We ran r2SCAN on Zn on Ga's site next to interstitial H in InGaZnO4 in P2/m (Ga and Zn ordered in rows, charge 0) and found that its Bader atomic charge at a single Zn site (distance to defect centre: 1.0 Å) is 1.33 e, its Bader atomic charge at a single O site (distance to defect centre: 1.3 Å) is -1.31 e, its Bader atomic charge at a single O site (distance to defect centre: 1.7 Å) is -1.30 e, its 2-atom average of the O net atomic charge (Bader) at 2.6 Å from the defect center is -1.29 e, its Bader atomic charge at a single O site (distance to defect centre: 2.7 Å) is -1.30 e and its 2-atom average of the Zn net atomic charge (Bader) at 2.8 Å from the defect center is 1.33 e. When the Ag-S pair (Ag_Zn–S_O) in wurtzite zinc monoxide (charge -1, atom: Zn with 3 O at 1.97 to 1.98 Å and 1 S at 2.22 Å, 2.2 Å from the defect) is calculated with r2SCAN, the ground-state q_Bader(Zn) is 1.18 e and the defect-induced change in the Bader charge on zinc is -0.09 e.